Compound  System  Method  Remark  E_B(Ga 2p) − ⟨E_B(Ga 2p, defect-free film)⟩ [eV]
amorphous In-Ga-Zn oxide (In:Ga:Zn = 1:4:1)  Ga atom (with a share of the trapped electrons; neighbours O at 1.85, 1.86 and 1.89 Å; nearest metal In at 2.53 Å; 3.61 Å from the defect) at interstitial H (charge -1; as a hydroxyl; nearest metals Ga at 2.5 Å, Ga at 2.7 Å, In at 2.7 Å, In at 2.7 Å and Zn at 2.8 Å)  r2SCAN ΔSCF  not checked against measurements; a learned potential made the glass; metals trap two of the electrons, and in HSE06 such forms are almost never as stable as charge +1; includes a lasting rearrangement of the glass; without the cell's charged background, about 0.2 eV higher per unit of positive charge  -0.29
amorphous GaZnO_x (Ga/Zn = 5/1)  Ga atom (with a share of the trapped electrons; neighbours O at 1.85, 1.90 and 1.92 Å; nearest metal Ga at 2.45 Å; 1.62 Å from the defect) at an O vacancy with one H 2.1 Å away (charge -1; as H on metal; the missing O was bonded to 3 Ga; the metals nearest to the vacant site are Ga at 1.5 Å, Ga at 1.6 Å, Ga at 2.1 Å, Ga at 3.2 Å and Zn at 3.3 Å)  HSE06 ΔSCF on r2SCAN geometries  not checked against measurements; a learned potential made the glass; metals trap two of the electrons; without the cell's charged background, about 0.2 eV higher per unit of positive charge  -0.43
amorphous InGaO_x (In/Ga = 1/5)  Ga atom (with a share of the trapped electrons; neighbours O at 1.89, 1.94 and 1.96 Å; nearest metal Ga at 2.55 Å; 1.41 Å from the defect) at an O vacancy (charge 0; the missing O was bonded to 3 Ga; nearest metals Ga at 1.4 Å, Ga at 1.7 Å, Ga at 2.8 Å, Ga at 3.1 Å and Ga at 3.3 Å)  LAK ΔSCF on r2SCAN geometries  not checked against measurements; a learned potential made the glass; includes a lasting rearrangement of the glass  -0.95
am-Ga2O3  Ga atom (with a share of the trapped electrons; neighbours O at 1.81, 1.85, 1.87 and 1.94 Å; nearest metal Ga at 2.77 Å; 3.61 Å from the defect) at an O vacancy (charge 0; the missing O was bonded to 3 Ga; nearest metals Ga at 2.1 Å, Ga at 2.1 Å, Ga at 2.3 Å, Ga at 3.0 Å and Ga at 3.2 Å)  LAK ΔSCF on r2SCAN geometries  not checked against measurements; a learned potential made the glass  -0.62